DFT results

Formula & Symmetry & Case & Functional & Remark & Result \\
\hline
intermetallic RhPd$_{7}$ & Fm-3m & substitutional Pt on the Rh site, 1 in every 4 substituted & PBEsol & - & ΔE$_{sub}$ -0.44 eV \\
dicobalt germanide & - & (100) thin film, ~7 Å thick & HSE06 & - & magnetic moment 1.11 Bohr magnetons per atom \\
intermetallic TiMo$_{2}$Al$_{8}$ & Cm & neutral Al vacancy (site 8 of 8), pure-element reservoirs, 33-atom supercell & PET-OMAD-S (machine-learned potential) & - & E$_{form}$ 2.20 eV \\
Hf$_{2}$TiPt$_{2}$Ni$_{2}$As$_{4}$ & Pm & substitutional Co on the Ni site (9-fold site), 1 in every 6 substituted & r2SCAN & - & unit-cell edge length a 6.400 Å; b lattice parameter 3.828 Å; unit cell dimension c 7.384 Å; average bond length at the dopant site (9 nearest neighbors) 2.559 Å; per-atom volume change ΔV/V$_{0}$ -0.211 % \\
barium lanthanum platinum boride (BaLaPt$_{8}$B$_{2}$) & P6/mmm & neutral C at an interstitial site, 36 atoms per supercell & HSE06 & - & DOS within ~0.4 eV of E$_{F}$ 0.268 states/eV per atom \\
AlB3P2As2 & P3m1 & - & HSE06 & - & theoretical E$_{g}$ 0.00 eV \\
titanium tungsten phosphide (TiWP$_{2}$) & P-3m1 & (10-10) surface, 11.0 Å slab & SevenNet-l3i5 (machine-learned potential) & - & surface energy per unit area 1.31 J/m² \\
RbTl$_{3}$La$_{2}$In$_{2}$O$_{8}$ & C2/m & - & PBEsol & doubtful: the cell and its end members may not have kept one structure & mixing energy relative to Rb$_{2}$LaInO$_{4}$ and Tl$_{2}$LaInO$_{4}$ in the P2/m structure 0.319 meV/atom \\